DFT results

| formula | system | functional | result |
|---|---|---|---|
| HfCl4 adsorbed on bare ZrN(100) | coverage 0.73 per nm², intact | r2SCAN+rVV10 | shortest Cl-Zr bond length between adsorbate and surface 2.67 Å; shortest Hf-N bond length between adsorbate and surface 2.07 Å; largest Hf-Cl bond length change, adsorbed minus free molecule 0.183 Å |
| AlCl3 adsorbate on a hydroxylated monoclinic ZrO2(001) surface with a bridging OH coverage of 7.5 per nm² | molecular adsorption, coverage 0.93 nm⁻² | r2SCAN+rVV10 | shortest Cl-Zr bond length between adsorbate and surface 2.67 Å; shortest Al-O bond length between adsorbate and surface 1.90 Å; shortest hydrogen bond donated by surface O-H groups, H···Cl distance 2.24 Å; largest Al-Cl bond length change, adsorbed minus free molecule 0.367 Å |